First-principles data

1. diopside (calcium magnesium disilicate) (space group No. 15): r2SCAN energy of formation -3.19 eV per atom [measured: formation enthalpy = -3201.5 kJ/mol (diopside, 298.15 K)]
2. orthorhombic MgPtSr (space group No. 62): r2SCAN density 7.09 g/cm³, energy above competing phases 5 meV/atom, cohesive energy 3.86 eV/atom, states at Fermi level 0.32 per eV per atom
3. hexagonal BaGaGe (space group No. 194): r2SCAN+rVV10 net moment 0.00 μB per atom
4. tetragonal CuHPd (space group No. 123): r2SCAN+rVV10 calculated band gap 0.00 eV